Simulation summary

[DFT-PBEsol] In3Al2N4Sb (R3m, no. 160), at 4.5 GPa: D(E) averaged from about 0.2 eV below to about 0.2 eV above EF = 0.207 states/eV per atom
[DFT (LDA)] Al, +1.12% shear strain between [001] and [110]: D(E) averaged from about 0.2 eV below to about 0.2 eV above EF = 0.370 states/eV per atom, Fermi-surface average of vF = 15.08 10⁵ m/s, strain-induced change in total energy = 0.291 meV/atom, stress in shear = 0.525 GPa